In2Al2BAs5(11-20) [No. 160] (t_film = 6.0 Å) was studied in MACE-MPA-0 (machine-learned potential), where its surface energy equals 0.29 J/m2.
Within HSE06, the (11-20) surface of Ni3N [P6322] (6.8 Å film) is found to have a density of states within about 0.2 eV of the Fermi level of 0.347 states/eV per atom.
The (11-20) surface of YAgSe2 [P-3m1] (16.1 Å film) was studied in mBEEF, where its electron affinity equals 3.71 eV.
Ti3CN2(100) [No. 129] (t_film = 9.0 Å) was studied in HSE12s, where its work function equals 3.26 eV.
Within PBEsol, a neutral vacant silver site in KAgSe [No. 129] (supercell size: 24 atoms) is found to have a computed widest gap near the Fermi level of 0.567 eV and a computed gap between filled and empty levels of 0.000 eV.
Ta substituting for Ge in thortveitite-type In2Ge2O7 [C2/m] (1 in 8) was studied in HSE06 (remark: doubtful: it includes the strain energy of another functional's geometry), where its substitution energy equals -2.41 eV.
Within PET-OMat-S (machine-learned potential), InGa6PN3Sb3 [No. 8] is found to have a bulk modulus of 69 GPa.
The (100) surface of Li2BaAs2 [I4/mmm] (9.0 Å film) was studied in TM, where its electron affinity equals 2.51 eV.
Ta5Au(100) [No. 65] (t_film = 6.9 Å) was studied in r2SCAN, where its density of states within about 0.2 eV of the Fermi level equals 0.989 states/eV per atom.
MgPt8(110) [No. 139] (t_film = 5.9 Å) was studied in EAM (force field), where its surface energy equals 2.56 J/m2.
P substituting for S in FeSeS [P21/c] (1 in 8) was studied in PBEsol+DMFT, where its largest lasting moment of a d shell in the paramagnet equals 0.351 μB and its largest instantaneous moment of a d shell equals 1.608 μB.
Within PBEsol, Na5SbO5 [No. 12] is found to have a volume of 13.1 Å³/atom.
pyrite-type GeN2(110) (t_film = 6.6 Å) was studied in WC (remark: doubtful: it includes the strain energy of another functional's geometry), where its surface energy equals 2.59 J/m2.
TaPt3S4Se4 [No. 156] was studied in HSEsol, where its density of states within about 0.4 eV of the Fermi level equals 0.149 states/eV per atom.
Ba2Lu2O5 [No. 12] was studied in SevenNet-l3i5+D3(BJ) (machine-learned potential), where its volume equals 17.8 Å³/atom.
Within HSE06, rhombohedral lanthanum cobalt manganite(11-20) (t_film = 5.5 Å) is found to have an electron affinity of 4.70 eV.